Crystal  Space group  Theory  Result  experiment
Suzuki phase CdNa6Cl8  -  r2SCAN meta-GGA  static k value 5.4  -
PaLaN2Se  #107  r2SCAN+rVV10  D_calc 8.20 g/cc; E_hull (compound itself excluded from the hull) 16 meV/atom; cohesive energy (E_coh) 6.75 eV per atom  -
ZrCuKS3  #63  r2SCAN+rVV10  D_calc 3.80 g/cc; cohesive energy (E_coh) 4.88 eV per atom  -
AlB2-type TiB2  P6/mmm  r2SCAN+rVV10  D_calc 4.54 g/cc; E_hull (compound itself excluded from the hull) -262 meV/atom; cohesive energy (E_coh) 6.97 eV per atom; density of states at the Fermi level 0.12 per eV per atom  density 4.5 g/cm³ (hexagonal, hP3), cohesive energy 1860 kJ/mol
RuMg3Sc2  #123  PBEsol with the coupling to phonons  γ 7.53 mJ/(mol K²)  -
HfGeTe4  #36  the Wannier-Mott model (on r2SCAN's masses and permittivity)  effective Bohr radius of the Mott-Wannier exciton 42.5 Å; excitonic binding energy EB from the Mott–Wannier model 0.012 eV  -
PaPtIn  F-43m  r2SCAN meta-GGA  formation energy per atom -0.77 eV per atom  -
ZnPtRb4O2  #12  HSE06 hybrid DFT  theoretical bandgap energy 1.43 eV  -
Hg2Sb2Te3  #166  r2SCAN+rVV10  cell volume per atom 30.6 Å³ per atom  -
RuMgGe  #107  r2SCAN+rVV10  cell volume per atom 15.0 Å³ per atom  -
BaSrMg4  P63mc  r2SCAN meta-GGA  D_calc 2.73 g/cc; E_hull (compound itself excluded from the hull) 4 meV/atom; cohesive energy (E_coh) 1.88 eV per atom; density of states at the Fermi level 0.77 per eV per atom  -
ordered In0.25Ga0.75Se  #6  r2SCAN+rVV10  smallest separation ΔE_min to the next band for near-edge hole states 1.08 eV  -
delafossite CuGaO2  R-3m  r2SCAN meta-GGA  formation energy per atom -1.51 eV per atom  -
Li5H  R-3m  DFT (PBEsol)  electron-phonon-coupling-weighted log-average phonon energy 20.4 meV; clean-limit London penetration depth 46 nm; clean-limit coherence length 210 nm; relative spread of the superconducting gap Δk across the Fermi surface 110 %; λ⟨ω²⟩ 819 meV²  -
Sc2CBr2  #164  r2SCAN+rVV10, averaged at 300 K  average hole effective mass 1.13 m₀  -
InCu3Pd4  #129  r2SCAN meta-GGA  cell volume per atom 14.2 Å³ per atom  -